amorphous SiO$_{2}$ with 4.1×10¹⁴ OH/cm², reaction O-H* + Hf(OiPr)4 → O-Hf(OiPr)3* + iPrOH (Hf(OiPr)4 = tetraisopropoxohafnium) at a full inhibitor layer of bis(dimethylamino)dimethylsilane (bound by SiMe2(NMe2)2 + H* → SiC4H12N* + C2H7N; 2.1 per nm²), less one molecule per cell,, slab cell with a surface area of 1.45 nm² | ωB97M-V//r2SCAN+rVV10 (remark: not checked against measurements; an unconfirmed saddle; one patch of a glass that a learned potential made; the reference layer relaxed to a lower form; the slab has a lower form) | transition-state energy (relative to the separated reactants): -1.14 eV | shift of the transition-state energy by the inhibitor (inhibited less uninhibited surface, each at its best site): 0.12 eV
4-layer stack of BN in Ab Bc Ca Bc stacking, site letters run upward through the stack, cations lowercase and anions uppercase | HSE06-D3(BJ) on r2SCAN+rVV10 geometries (remark: not checked against measurements) | electrostatic potential step (vacuum above minus below): 116.8 mV | out-of-plane 2D polarization (positive upward): 1.034 pC/m
Hf(NMe2)4 adsorbed on bare TiN(111), ending in Ti, coverage 0.68 per nm², reacted: split into HfC8H23N4 (on Ti) and H (on Ti), 2 C-H bonds opened and 1 Hf-H bond formed | rev-vdW-DF2 (remark: the same calculation in r2SCAN+rVV10 missed its lab check; other products may be lower) | reactive adsorption energy from the gas (negative if exothermic): -6.69 eV
potassium–gallium neutral-atom pair in isolation, minimum-energy electronic state among those found | scalar-relativistic r2SCAN | highest occupied orbital energy (1.1 Å apart): -3.33 eV | highest occupied orbital energy (1.2 Å apart): -3.30 eV | highest occupied orbital energy (1.3 Å apart): -3.26 eV | highest occupied orbital energy (1.4 Å apart): -3.21 eV | highest occupied orbital energy (1.5 Å apart): -3.15 eV | highest occupied orbital energy (1.6 Å apart): -3.09 eV